monoclinic ZrO2 (P21/c), Cr on Zr's site, charge -1, spin 3/2, about C1 symmetry, nucleus: O with 1 Cr at 2.05 Å and 2 Zr at 2.06 to 2.14 Å, 2.05 Å from the atom with the most spin by HSE06 => net p spin on the atom (in its PAW sphere) -0.009 electrons
hexagonal lanthana (#164), yttrium substitutional on lanthanum complexed with a hydrogen interstitial defect, charge 0, spin 1/2, about Cs symmetry, nucleus: O with 1 Y at 2.24 Å, 3 La at 2.38 to 2.46 Å and 1 H at 2.56 Å, 2.56 Å from the atom with the most spin by HSE06 (remark: this charge is never the stable one) => net p spin on the atom (in its PAW sphere) 0.034 electrons